First-principles data

| Compound | Space group | Case | Theory | Remark | Result |
|---|---|---|---|---|---|
| ZrSiO<sub>4</sub> in non-crystalline form | - | one H2O molecule, at one cell's bottleneck, in a ring of 4 Zr, 2 Si and 6 O atoms, centred 2.03 Å from the nearest atom of the undisturbed glass, closest contact H to O 1.63 Å | r2SCAN+rVV10 | a learned potential made the glass; for the intact gas, which may also react with the glass; a lower path may be missing | diffusion jump length λ 2.8 Å; largest shift in position of a glass atom from before to after the hop 1.0 Å; single-jump E<sub>a</sub> from the less stable side (coarser settings) 0.28 eV; barrier height of that single hop above the lower of its two minima, at coarser numerical settings 2.23 eV |
| rutile germania | - | Ga–Si complex (Ga<sub>Ge</sub>–Si<sub>Ge</sub>), energetically preferred configuration in each charge state | HSE | the supercell may bias an open shell's anisotropy; not checked against measurements | thermodynamic transition level ε(0/-1) relative to the valence band maximum at a hydrostatic volumetric strain of -1.5% 0.317 eV; thermodynamic transition level ε(0/-1) relative to the valence band maximum at a hydrostatic volumetric strain of +1.5% 0.356 eV; (0/-1) charge transition level above the VBM at -2% biaxial strain in the (001) plane 0.315 eV; (0/-1) charge transition level above the VBM at +2% biaxial strain in the (001) plane 0.379 eV; (0/-1) charge transition level above the VBM at -1% strain under uniaxial stress along [100] 0.339 eV; (0/-1) charge transition level above the VBM at +1% strain under uniaxial stress along [100] 0.346 eV |
| Al1 Os1 | Pm-3m | La diffusing by the vacancy mechanism, Al-site substitutional–vacancy pair, vacancy also on the Al site | RPBE on r2SCAN geometries | not checked against measurements; in the lowest pair an atom of Os has filled the Al vacancy and left its own site empty | impurity–vacancy binding energy (positive if attractive) 1.32 eV |
| hexagonal gallium(III) nitride | - | P–S complex (P<sub>N</sub>–S<sub>N</sub>), charge state +1, C1 symmetry | HSE06 at r2SCAN's lattice | - | average distance between the defect P atom and 4 neighboring Ga atoms 2.199 Å |
| (10-10) face of AlN whose topmost Al atoms each carry one OH and whose topmost N atoms each carry one H | - | band of the O-H stretch of weakly hydrogen-bonded OH bonded to Al and Mo (one mode per cell) at the reacting site after the step O-H* + MoO2Cl2 → O-MoO2Cl* + HCl, lateral cell size 0.9 nm² | GGA-PBEsol | not checked against measurements; the product may have lower forms; rough, from few k-points | in-plane infrared intensity I<sub>x</sub> + I<sub>y</sub> per cell 230 km/mol |
| CN adsorbed at 7.6 Si nm⁻² precoverage on the Ni-terminated δ-Ni<sub>2</sub>Si(100) surface (axes b<a<c) | - | simulation cell of 1.05 nm² in the surface plane | rev-vdW-DF2 | - | net charge of the adsorbed species by Bader analysis -1.38 e; adsorption-induced work function shift Δφ 0.14 eV; largest harmonic frequency of the adsorbed species 1583 cm^-1 |
| hydroxylated α-cristobalite SiO<sub>2</sub>(101) (single silanols, 4.9 OH/nm²) | - | band of the O-H stretch of weakly hydrogen-bonded OH bonded to Si (the higher in wavenumber of 2 such; 2 modes per cell) at the reacting site before the step Hf-O-H* + HfCl4 → Hf-O-HfCl3* + HCl (earlier: HfCl4 binds at O-H and loses Cl as HCl, then H2O replaces the grafted group's Cl with OH, releasing HCl (three times)), lateral cell size 1.6 nm² | r2SCAN+rVV10 | such values missed their lab check in r2SCAN+rVV10; rough for a hydrogen-bonded group | Morse-corrected vibrational frequency 3571 cm^-1 |
| amorphous In-Ga-Zn oxide (In:Ga:Zn = 5:1:6) | - | 90 O atoms, defect-free, quenched sample 6 | HSE06 on r2SCAN geometries | such values missed their lab check; a learned potential made the glass | mean absolute ¹⁷O NQCC (C_Q) over all O nuclei 3.07 MHz; mean absolute value of C_Q (e²qQ/h) for ¹⁷O at the 24 sites bound to 3 metal centres 4.28 MHz; mean absolute value of C_Q (e²qQ/h) for ¹⁷O at the 65 sites bound to 4 metal centres 2.63 MHz |
| BSG (Si<sub>30</sub>B<sub>8</sub>O<sub>72</sub>, B:Si = 4:15) | - | one HF molecule, guest stationary in the most stable position of one cell, its centre 2.69 Å from the nearest atom of the empty glass, nearest guest–host pair H–O at 1.75 Å | r2SCAN+rVV10 | the glass is a bond-switching model | highest harmonic frequency of the guest (host atoms fixed) 3630 cm^-1; 2nd highest guest harmonic frequency in the frozen-host approximation 680 cm^-1; rigid-host harmonic frequency ω of guest mode 3 (in descending order of frequency) 610 cm^-1; rigid-host harmonic frequency ω of guest mode 4 (in descending order of frequency) 160 cm^-1; rigid-host harmonic frequency ω of guest mode 5 (in descending order of frequency) 90 cm^-1; rigid-host harmonic frequency ω of guest mode 6 (in descending order of frequency) 80 cm^-1 |
| dissociation of CO from adsorbed Ir(acac)(CO)<sub>2</sub>, leaving Ir(acac)(CO)* and CO*, on Ir(211) with 4.4 Al per nm² precovered | - | 1.82 nm² cell, acac: acetylacetonate | r2SCAN+rVV10//rev-vdW-DF2 | the same calculation in rev-vdW-DF2 missed its lab check on clean surfaces' barriers; an adsorbed state may be short-lived; only an estimate, as no saddle converged | activation energy (E<sub>a</sub>) relative to the adsorbed reactant state 0.93 eV |
| BAs (F-43m) with Ge on 1.56% of the As sites (5.7×10²⁰ cm⁻³) | - | periodic array of neutral dopants, at the undoped r2SCAN lattice, no spin-orbit coupling | TASK on r2SCAN geometries | not checked against measurements | calculated forbidden energy gap of the dopant-free host 1.579 eV |
| monoclinic zirconium dioxide | - | N dopant on an O site (N<sub>O</sub>), 3-fold Zr-coordinated O site, mean distance 2.09 Å, total magnetic moment 0 μB for q = +3 and 1 μB for q = +2, metastable configuration for q = +3 | r²SCAN | one charge is never the lowest (negative U); a lower electronic state was found | total mass-weighted distortion ΔQ (+3/+2) 2.25 amu^½ Å; largest atom displacement on changing charge state, +3/+2 0.21 Å |
| cyclo[C(CH2CH3)(SiCl2)CHCHCHCH] adsorbed on Co/Si-terminated CoSi2(110) | - | - | rev-vdW-DF2 | - | net charge of the adsorbed species by Bader analysis -0.72 e; adsorption-induced work function change at a coverage of one adsorbate per 1.62 nm² -0.28 eV; largest harmonic frequency of the adsorbed species 3100 cm^-1 |
| decomposition of CH<sub>3</sub>OH* to CH<sub>3</sub>* + OH* on D0₂₃-structured (I4/mmm) ZrAl<sub>3</sub>(110) with Al termination | - | - | r2SCAN+rVV10//rev-vdW-DF2 | the same calculation in rev-vdW-DF2 missed its lab check; a lower path, on which other bonds change too, may exist | activation energy (E<sub>a</sub>) relative to the adsorbed reactant state 1.36 eV; energy of the activated complex relative to the reactant in the gas phase 0.49 eV |
| 4H-silicon carbide | - | Be dopant on a C site (Be<sub>C</sub>), 4H polytype, charge +2, on the C site with 4 Si at 1.89 Å, atom: C with 1 Be at 1.84 Å and 4 Si at 1.89 to 1.93 Å, 1.8 Å from the defect | r2SCAN ΔSCF | such values missed their lab check | C 1s XPS chemical shift vs. the equivalent site in the defect-free crystal 1.38 eV; C 1s core-level shift with respect to the site-averaged pristine bulk value 1.35 eV; initial-state term of ΔE<sub>B</sub>(C 1s) (defective minus perfect crystal, same site) 1.57 eV; screening contribution to the C 1s binding-energy shift with respect to the corresponding site in the pristine crystal -0.19 eV |
| hydroxylated bixbyite Y<sub>2</sub>O<sub>3</sub>(111) with 3.1 bridging OH nm⁻² | - | reaction OH* + N2H4 → NHNH2* + H2O (surface group's replacement), periodic cell with a 1.94 nm² cross section | RPBE//r2SCAN+rVV10 | not checked against measurements | E<sub>ads</sub> before reaction (negative = bound) -0.54 eV; reaction energy after byproduct desorption, relative to the separated reactants 0.61 eV; overall reaction energy at the most favourable site found (isolated reactants → isolated products) 0.45 eV; energy change on going from infinitely separated reactants to surface-bound products, before any desorb 0.31 eV; desorption energy E<sub>des</sub> of the gaseous product 0.30 eV |
| (110)-oriented NiF<sub>2</sub> surface | - | reaction Ni(HCOO)* + F* → Ni vacancy + NiF(HCOO)(g) at a top Ni atom (originally bonded to 5 F), lateral cell area of 1.20 nm² | HSE06-D3(BJ)//r2SCAN+rVV10 | not checked against measurements | energy to desorb the etch product 5.53 eV |
| AlAs | F-43m | Be on Al's site at the As core of the perfect 60° dislocation, Burgers vector 1/2⟨110⟩, line along ⟨110⟩, glide plane (111), core structure: glide set, with a 5/7 ring and a single period, one defect per 16.1 Å of line | HSE06 on r2SCAN geometries | the same calculation in r2SCAN missed its lab check in Si; includes the potential of a charged line, which depends on the cell | dislocation binding energy with the Fermi level at the middle of the band gap, positive if attractive, defect charge -1 in the bulk and +1 at the dislocation core 0.26 eV; defect–dislocation binding energy for q = -1, positive for attraction 0.03 eV |
| N_O point defect close to the interface of amorphous Al<sub>2</sub>O<sub>3</sub> on amorphous InGaZnO<sub>4</sub> | - | 5.2 Å into the amorphous Al2O3 from interface 2, at a site bonded to 3 Al, Fermi level at the VBM of amorphous InGaZnO4, against N2 molecules and O2 molecules | HISS | one site in one model; includes a wider rearrangement of the stack; not converged with the cell's size; an unsure charge correction; not checked against measurements | formation energy, charge state +5 -7.09 eV; formation energy, charge state +3 -1.75 eV |
| the gas-phase ligand exchange MoF5 + TiCl4 → MoClF4 + TiCl3F | - | - | PW6B95-D3(BJ)//ωB97X-D3(BJ) | not checked against measurements | ΔH<sub>rxn</sub> at 298 K -27.5 kJ/mol |
| (110) surface of tungsten with a 2×1 superstructure of oxygen in threefold hollows at half-monolayer coverage | - | N atom (in C2H6N; bonded to 2 C, and to 2 W of the surface) of the adsorbed product of the step Ti(NMe2)4 → Ti(NMe2)3* + NMe2*, adsorbed at an areal density of 0.88/nm² | r2SCAN ΔSCF on r2SCAN+rVV10 geometries | its lab check passed, but had no case like this; the product may have lower forms | BE(N 1s) relative to the Fermi edge with single-line experimental calibration 398.45 eV |
| aluminium phosphide (AlP) | F-43m | under (111)[1-10] shear, all other stress components relaxed | r²SCAN | - | minimum phonon frequency over q-points commensurate with a small supercell at a shear strain of 31.5% (excluding acoustic modes at Γ, imaginary given as negative) 3.07 THz |
| beta-Ga2O3 | C2/m | N on O's site next to Zn on Ga's site, charge +3, spin 1/2, on the Ga site with 4 O at a mean 1.84 Å and the O site with 3 Ga at a mean 1.91 Å, about Cs symmetry, nucleus: Zn with 3 O at 1.85 to 1.92 Å, part of the defect, 2.35 Å from the atom with the most spin | r2SCAN on HSE06 geometries | the isotropic part lacks core polarization | isotropic part of the zinc-67 hyperfine coupling -8.22 MHz; Zn-67 anisotropic HFCC A<sub>dip</sub> (A∥ = A<sub>iso</sub> + 2A_dip) 3.02 MHz |
| P at the coincidence-site interface formed by Ru(0001) and WC-structure TaN(0001) with N termination | - | substitution at the most compressed Ru site, coverage one solute per 1.01 nm², 16 and 13 surface cells matched, relative rotation 13.9°, TaN strained 2.2% and 2.2% | r²SCAN | not checked against measurements; an idealized interface, with no sites tried inside the TaN | energy of the segregated solute minus that of the solute on a substitutional site in bulk Ru -0.87 eV |
| pristine Ru(0001) | - | band of the symmetric Ru-O stretch of O bonded to two Ru (one mode per cell) at the reacting site after the step RuO4 → RuO3* + O*, lateral cell size 1.0 nm² | GGA-PBEsol | the product may have lower forms | average bond length for the stretching mode 1.864 Å |
| reaction TiF4(g) + Si3H8(g) → TiSi2(s) + SiF4(g) + 4 H2(g) | - | - | r2SCAN+rVV10//rev-vdW-DF2 | this method missed its lab check, putting depositions too far uphill | reaction energy (electronic) -1.81 eV; reaction free energy at 200 °C with each gas at 1 bar -3.11 eV; reaction free energy at 300 °C with each gas at 1 bar -3.35 eV; reaction free energy at 400 °C with each gas at 1 bar -3.60 eV |
| BN | F-43m | Be on B's site next to Mg on B's site, charge -1, spin 1/2, about Cs symmetry, nucleus: N with 3 B at 1.50 to 1.52 Å and 1 Mg at 1.85 Å, 2.96 Å from the atom with the most spin | DD-PBE0 on HSE06 geometries | - | isotropic part of the nitrogen-14 hyperfine tensor 1.84 MHz; dipolar hyperfine coupling T of ¹⁴N (A∥ = A<sub>iso</sub> + 2T) 2.09 MHz; ¹⁴N quadrupole coupling constant e²qQ/h -3.01 MHz; site spin magnetisation (Voronoi-cell integration) 0.032 electrons |
| hydroxylated monoclinic HfO2(-111), with 2.3 terminal OH and 2.3 bridging OH per nm² | - | band of the antisymmetric Hf-O stretch of O bonded to two Hf (mixed with the antisymmetric Hf-O stretch of O bonded to three Hf; one mode per cell) at the reacting site after the step O-H* + O-Hf(OH)3* → (O)2Hf(OH)2* + H2O (earlier: HfCl4 binds at O-H and loses Cl as HCl, then H2O replaces the grafted group's Cl with OH, releasing HCl (three times)), 1.3 nm² cell | GGA-PBEsol | such values missed their lab check in r2SCAN+rVV10; the product may have lower forms; less sure, as it couples to atoms that were held | harmonic vibrational frequency 701 cm^-1 |
| β-Si<sub>3</sub>N<sub>4</sub>(0001) termination carrying 6.0 NH<sub>2</sub> + 6.0 NH per nm² | - | N atom (in Cl3H3N2W; bonded to 2 H and N; accepting an H bond from N, donating an H bond to Cl) of the adsorbed product of the step N-WCl4* + N2H4 → N-WCl3(NHNH2)* + HCl (earlier: WCl5 binds at N-H and loses Cl as HCl), adsorbed at an areal density of 0.67/nm² | r2SCAN ΔSCF on r2SCAN+rVV10 geometries | its lab check passed, but had no case like this; the product may have lower forms | BE(N 1s) relative to E<sub>vac</sub> of the surface prior to adsorption (single-line experimental calibration) 403.29 eV; ΔE<sub>B</sub>(N 1s) relative to the substrate line 2.87 eV; ΔBE_initial(N 1s) vs. substrate peak 1.84 eV; N 1s final-state shift vs. the substrate line 1.03 eV |
| amorphous ternary oxide containing gallium and zinc in a mole ratio of 1 to 1 | - | Zn atom (bonded to 4 O; 3.85 Å from the defect) at an O vacancy (charge +2; the missing O was bonded to 2 Ga and 1 Zn; nearest metals Zn at 1.5 Å, Ga at 2.1 Å, Ga at 2.9 Å, Zn at 3.1 Å and Ga at 3.3 Å) | LAK on r2SCAN geometries | such values missed their lab check; a learned potential made the glass; includes a lasting rearrangement of the glass | QCC C_Q for Zn-67 -28.5 MHz |
| amorphous ternary oxide containing indium and gallium in a mole ratio of 1 to 1 | - | In atom (bonded to 6 O at 2.11 to 2.28 Å), pristine, quenched model 7 | r²SCAN | such values missed their lab check, which had only other elements; a learned potential made the glass | QCC C_Q for In-115 112 MHz; η<sub>Q</sub> 0.35 |
| gas-phase ligand exchange Ta((CH3)3CN)(N(CH3)2)3 + BH3 → TaH((CH3)3CN)(N(CH3)2)2 + BH2N(CH3)2 | - | - | r2SCAN-D4//ωB97X-D3(BJ) | not checked against measurements | relative enthalpy ΔH of the singlet TS in step 2 of 2 at 298 K (separated reactants as zero) -84.4 kJ/mol |